* Mg3Zn4S2Se5 (R3m), neutral Mg vacancy (next to 1 S and 3 Se), 42-atom cell: SOGGA11 (remark: doubtful: the moment doesn't fit the electron count, so bands are partly filled on this k-mesh) net μ_spin per cell 0.846 μ_B, maximum spin magnetic moment on a single atom 0.101 μ_B
* BeHg3S4 (I-42m), (100) slab, 11.2 Å thick: HSE06 hybrid DFT calculated lowest direct bandgap 1.665 eV
* La2W2O9 (P-1), Sc substituting for W (5-fold site), 1 in 4: HSE06 hybrid DFT calculated largest eigenvalue gap in the neighborhood of the Fermi level 2.378 eV, calculated HOMO-LUMO energy gap ΔE_HL 2.180 eV, net μ_spin per cell 3 μ_B, maximum spin magnetic moment on a single atom 0.815 μ_B
* LiIO3 (P3), Pb substituting for Li, 1 in 6: r2SCAN meta-GGA energy of substitution 4.93 eV
* La2Rh2Au (P4/mbm), (100) slab, 3.7 Å thick: r2SCAN meta-GGA surface energy γ 1.04 J/m2
* Cs2BaSn2Te4 (C2/m), Sn_{Te} (q = 0) center (7-fold site), pure-element reservoirs, 27-atom supercell: PET-OMat-S (machine-learned potential) formation enthalpy 2.70 eV
* Y3Fe8Ni (R-3m): DFT (PBEsol) density of states N(E) averaged over approximately E_F ± 0.4 eV 1.045 states/eV per atom, spin polarization ratio near the Fermi energy -24.23 %, maximum spin magnetic moment on a single atom 2.269 μ_B
* Ag2HgSnSe4 (Pmn21), Te substituting for Ag, 1 in 8: HSE06 hybrid DFT calculated largest eigenvalue gap in the neighborhood of the Fermi level 0.683 eV, calculated HOMO-LUMO energy gap ΔE_HL 0.683 eV, net μ_spin per cell 1 μ_B, maximum spin magnetic moment on a single atom 0.487 μ_B
* YZrN2 (P4/mmm), (110) slab, 4.7 Å thick: WC (remark: doubtful: it includes the strain energy of another functional's geometry) surface energy γ 1.48 J/m2
* RhPt3 (R-3m): HSE06 hybrid DFT (remark: doubtful: it includes the strain energy of another functional's geometry) formation energy from the elements 0.00 eV/atom
* K2AgCoH6 (P-3m1): DFT (PBEsol) calculated energy band gap 1.59 eV
* Y5CN4 (R-3m): r2SCAN+SOC density of states N(E) averaged over approximately E_F ± 0.4 eV 0.236 states/eV per atom